At the a mean-field microkinetic model on RPBE//rev-vdW-DF2 (worse than guessing on published processes) level, thermal ALD of Rh on Rh(111) from [RhCl(CO)2]2, then HCHO (doses: 10 Pa for 2 s then 100 Pa for 10 s, with 5 s purges) (remark: this model missed its lab check; the model has no sink for the precursor's carbon, so any that stays limits growth) shows an ALD window lower temperature limit, 50–400 °C scan of 125 °C.
At the a mean-field microkinetic model on RPBE//rev-vdW-DF2 (worse than guessing on published processes) level, the two-step Ru(C6H6)(1,3-CHD) → O2 dosing sequence for thermal atomic layer deposition of Ru on the (10-15) face of Ru (doses: 10 Pa for 2 s then 100 Pa for 10 s, with 5 s purges, chd: 1,3-cyclohexadiene) (remark: this model missed its lab check; every site acts as a step edge in the model; the precursor already loosens a ligand as it lands; the model has no sink for the precursor's carbon, so any that stays limits growth; saturation is unsure, as dense layers rebuild the surface) shows an ALD window lower temperature limit, 50–400 °C scan of 200 °C.